According to rev-vdW-DF2, N/TiN(111) (Ti-terminated, clean), single adatom (remark: not checked against measurements) has an E$_{ads}$ (vs. isolated atom, negative = bound) of -7.927 eV.

According to GGA-PBEsol, the silver impurity atom on the (111) facet of cubic platinum (Pt) (No. 225) (Ag substituting for a mid-terrace surface Pt atom on unreconstructed vicinal (332), close-packed B-type steps (triangular microfacet), terrace width 12.8 Å, one Ag per 8.3 Å of step) has a perpendicular distance d$_{⊥}$ above the bulk-terminated terrace of 0.31 Å and a nearest Ag–Pt separation of 2.75 Å.

According to r²SCAN+rVV10, a surface Si atom (bonded to 4 Ni and Si, and to C of the adsorbate; 0.1 Å above the adsorbate-free surface's top heavy atom) beside intact adsorbed CF on bare (010) surface of NiSi (space group Pnma, b < a and b < c) (adsorbate coverage of 0.89 per nm²) (remark: the thin slab distorts; the surface is metastable, as it has a lower form; a bond of the surface opens) has a smallest bond length d(Si–Ni) of 2.31 Å, a longest Si-Ni bond distance of 2.43 Å, a d(Si–Si) of 2.57 Å and a bond length between surface Si and adsorbate C of 1.90 Å.

At the r²SCAN+rVV10 level, Hf single atom on pristine 1T-phase TiS$_{2}$ monolayer, free-standing (at the preferred binding site) (remark: the spin state depends on the k-mesh; a lower state that displaces an atom of the sheet isn't counted) shows a Hirshfeld spin moment of Hf of 0.14 μB and a net spin moment of 2.06 μB.

According to GGA-PBEsol, rock-salt YBi (Fm-3m) (r2SCAN structure) (remark: without dispersion, so weakly bound layers or chains may lie too far apart) has an average Fermi velocity of 7.18 ×10⁵ m/s.

At the r²SCAN level, an In atom (bonded to 5 O; to 6 O without the defect; 2.52 Å from the defect) at an O vacancy (charge +2; the missing O was bonded to 2 In, 1 Ga and 1 Zn; nearest metals Zn at 2.1 Å, In at 2.5 Å, In at 2.5 Å, Ga at 2.7 Å and In at 3.5 Å) in amorphous mixed oxide of indium, gallium and zinc in the atomic proportions 3:1:1 (remark: such values missed their lab check, which had only other elements; a learned potential made the glass; includes a lasting rearrangement of the glass) shows an indium-115 quadrupolar coupling C_Q of 118 MHz and an electric field gradient asymmetry parameter of 0.59.

According to r²SCAN, amorphous Ru$_{46}$W$_{28}$N$_{26}$ with one added Ru atom (relaxation started from the biggest holes in the network, averaged over sites) (remark: a learned potential made the glass) has an atoms-in-molecules (AIM) charge on Ru in its relaxed site of 0.26 e, a volume of the Bader basin of Ru at its resting site of 14.6 Å3, a m_Ru at the local minimum of 0.0 μB and a nearest-neighbour distance from Ru at its equilibrium position of 2.03 Å.

According to RPBE//rev-vdW-DF2, the reaction Ta((CH3)3CN)(NH2)* → Ta((CH3)3CN)(NH)* + H* on N-terminated ε-TaN(10-11) (remark: this method puts whole depositions too far uphill) has a reaction energy E$_{rxn}$, non-interacting separate adsorbates of -0.56 eV.

According to HSE06 ΔSCF on r²SCAN+rVV10 geometries, a C atom (in CO2; bonded to 2 O, and to O of the surface) of reacted CO2 (inserted into a surface Si-O bond) on amorphous SiO$_{2}$ after drying, with 1.4 free OH/nm² and exposed, strained Si centers (adsorbate coverage of 0.69 per nm²) (remark: not checked against measurements; one small patch, and a learned potential made the glass; the surface is metastable, as it has a lower form; other products may be lower; less sure, as electrons probably drifted into a level that the hole pulls down) has a C 1s binding energy shift relative to C bonded to 2 O in gas-phase CO$_{2}$ of -1.24 eV.

According to BEEF-vdW on rescaled rev-vdW-DF2 geometries, N diffusion into the Si-terminated TaSi$_{2}$(10$\bar{1}$2) surface (N areal density 1.0 nm⁻², initial state: most stable surface site, final state: most stable subsurface site no deeper than 2.15 Å) (remark: not checked against measurements) has an E$_{a}$ (overall, without ZPE) of 2.24 eV.

At the HSE06 (partly with r²SCAN force constants) + T-matrix and Boltzmann transport level, an iron dopant on a carbon site in 4H-carborundum (No. 186) (4H polytype, quasi-cubic (k) C site, charge +2, 2 unpaired electrons, Fe relaxed off the site, no free-carrier scattering, 1e20 defects/cm³, 300 K, relaxation-time approximation) (remark: the same calculation in r2SCAN missed its lab check on dopants that give free carriers; the defect's scattering is probably a little low; leaves out scattering by the defect's spin or reorientation; may not be converged in the phonon mesh; from a small supercell, whose images affect the defect strongly) shows a 50% accumulation frequency of the lattice thermal conductivity of 2.3 THz and a phonon MFP at 50% thermal conductivity accumulation of 2400 nm.

At the binary-encounter-Bethe (BEB) theory on Hartree-Fock orbitals with an ωB97M-V threshold level, gaseous SeCl (name: selenium monochloride) (remark: not checked against measurements) shows a total electron impact ionisation cross-section at 10 eV of 0.0685 Å², a total electron impact ionisation cross-section at 12 eV of 0.505 Å², a total electron impact ionisation cross-section at 15 eV of 1.41 Å², a total electron impact ionisation cross-section at 20 eV of 3.26 Å², a total electron impact ionisation cross-section at 30 eV of 5.46 Å² and a total electron impact ionisation cross-section at 50 eV of 7.02 Å².